Computed values

At the r2SCAN level, Zn substituting for Mg in Mg2Pt9Ni (P4/mmm) (1 in 8) (remark: doubtful) shows a M_tot per cell of 5.062 Bohr magnetons.

At the TASK level, the LiSrP (11-20) surface (#187) (8.5 Å thin film) shows an electron affinity χ of 0.70 eV.

According to PBEsol, Mn substituting for Nb (7-fold site) in Nb5Te4 (I4/m) (1 in 15) (remark: doubtful: it relaxed to a cell whose proportions differ from the given one's by over 8%) has a substitutional energy of 0.70 eV.

At the DD-r2SCANH level, InGaAl4As6 (#8) shows a computed band gap Eg of 2.16 eV.

According to LDA, the CdZn4SSe4 (100) surface (#119) (4.0 Å thin film) has an ionization energy of 5.73 eV.

According to SevenNet-l3i5 (machine-learned potential), Ga substituting for B in AlB2-type YB2 (P6/mmm) (1 in 16) has a substitutional energy of 0.91 eV.

According to vdW-DF-cx, the MgCd3Zn2S6 (10-10) surface (#157) (12.0 Å thin film) has an ionization energy of 6.20 eV.

At the HSE06 level, Mg2AgGaSeS3 (Cm) shows an optical transition energy (median) of 7.557 eV and an alloy formation enthalpy from the I-42m parent compounds Mg2AgGaS4 and Mg2AgGaSe4 of 3.883 meV/atom.